Simulation summary

Q: What does r2SCAN give for 1/2[1-11](110) slip in tantalum (space group Im-3m) (under 2% compressive biaxial strain in the plane)?
A: The Burgers vector magnitude of the slip is 2.805 Å.

Task: estimate the rev-vdW-DF2 result for iPrOH adsorbed on TiN(111), with a full layer of O in the places of the next N (coverage 1.08 per nm², intact) (remark: an idealized termination; a bond of the surface opens).
Answer: shortest bond from adsorbate O to surface Ti 2.06 Å

Q: What does one-shot HSE06 on r2SCAN+rVV10 orbitals and geometries give for the 6-cation-layer brookite TiO2(100) slab in vacuum (indexed on a 9.2 × 5.4 × 5.1 Å cell, bare) (remark: not checked against measurements; one-shot gaps come out too wide in this compound; the k-mesh can miss a band edge)?
A: The mean electron affinity of the two faces is 4.54 eV and the theoretical bandgap (counting any surface states) is 4.27 eV.

Q: What does r2SCAN + T-matrix and Boltzmann transport give for Al in an interstitial position in wurtzite gallium nitride (space group P63mc) (charge +3, no free-carrier scattering, 1e20 defects/cm³) (remark: this method missed its lab check on dopants that give free carriers; the defect's scattering is probably a little low)?
A: The κ_lat perpendicular to c at 300 K is 77.3 W m-1 K-1 and the κph(300 K) along c is 75.4 W m-1 K-1.

Task: estimate the r2SCAN + T-matrix and Boltzmann transport result for Al on B's site in BN (space group F-43m) (neutral, 1e20 defects/cm³) (remark: this method missed its lab check).
Answer: mean defect-induced phonon scattering rate at 3 THz 0.097 ns⁻¹, mean defect-induced phonon scattering rate at 4 THz 0.34 ns⁻¹, mean defect-induced phonon scattering rate at 6 THz 2.5 ns⁻¹, mean defect-induced phonon scattering rate at 8 THz 17 ns⁻¹, mean defect-induced phonon scattering rate at 12 THz 230 ns⁻¹ and mean defect-induced phonon scattering rate at 16 THz 100 ns⁻¹

Task: estimate the LAK with a full core hole on r2SCAN geometries result for a random O atom in amorphous In-Ga-Zn oxide (In:Ga:Zn = 3:1:1) (defect-free) (remark: such values missed their lab check; a learned potential made the glass).
Answer: photon energy at which the O K-edge absorption cross-section rises to 0.25 Mb (mean of 32 sites, 1 eV broadening, calibrated on the experimental ZnO peak) 531.78 eV, oxygen K-edge X-ray absorption threshold, lowest of 32 sites, taken where the cross section reaches 0.25 Mb with 1 eV broadening and calibration against the measured peak of ZnO 530.61 eV, O K-edge XANES onset energy (maximum across 32 sites, 0.25 Mb cross-section criterion, 1 eV broadening, energy scale aligned with the measured ZnO peak) 532.82 eV, standard deviation (1σ) of the O K-edge absorption onset over 32 sites 0.48 eV, O K-edge absorption onset averaged over the 8 sites bonded to 2 In and 1 Ga (0.25 Mb threshold, 1 eV broadening, calibrated to the measured ZnO peak) 531.92 eV and onset energy E_onset of the O K absorption edge at 0.25 Mb (average of the 3 sites with a first coordination shell of 2 In, 1 Ga and 1 Zn, 1 eV broadening, calibrated against the measured ZnO peak) 532.25 eV

Task: estimate the HSE06 result for polar orthorhombic (Pca21) ZrO2 with Bi on 18.8% of the cation sites and compensating vacancies on 4.69% of the O sites (stress-free, one quasi-random Zr26Bi6O61 cell) (remark: not checked against measurements; a more distorted form of the stress-free polar phase is lower).
Answer: a-axis lattice parameter 5.373 Å, b-axis lattice constant 5.141 Å and c 5.163 Å

Q: What does HISS give for an O vacancy near the SiO2/Si(001) interface (model 2) (0.2 Å into the amorphous SiO2 from interface 1, at a site bonded to 2 Si) (remark: one site in one model; one charge is only metastable; the same calculation in HSE06 missed its lab check)?
A: The +1/0 CTL with respect to the VBM of Si is -1.86 eV.